Simulation summary

FeIn2S4 [I-42m], (101) surface, 9.9 Å film by PET-OMat-S (machine-learned potential) => surface energy γ 0.42 J/m^2
AlTi4C2S(11-20) [P-6m2], 7.8 Å film by HSE06 hybrid DFT => workfunction 3.30 eV
Ga3Ta4Hf4Si [P2] by HSE06 hybrid DFT => density of electronic states g(E) within roughly 0.4 eV on either side of the Fermi level 0.349 states/eV per atom, formation energy referenced to the Ima2 phases of HfTaGa and HfTaSi -5.306 meV per atom
L12 Fe3Ge, In_Ge center, 1 in 8 by r2SCAN meta-GGA (remark: doubtful: it includes the strain energy of another functional's geometry) => energy of substitution 0.92 eV